Simulation summary

Compound & Case & Theory & Remark & Trap energy E_T − E_V for the +2/-2 transition, with respect to the a-InGaZn₄O₇ valence band [eV] & Trap energy E_T − E_V for the +1/-2 transition, with respect to the a-InGaZn₄O₇ valence band [eV] \\
\hline
Zn vacancy near the a-HfO₂/a-InGaZn₄O₇ heterojunction & at a depth of 2.2 Å in amorphous InGaZn₄O₇ from interface 1 & HSE06 & one site in one model; the defect moves or rebonds away from this site; includes a wider rearrangement of the stack; this method missed its lab check & 1.32 & 1.31 \\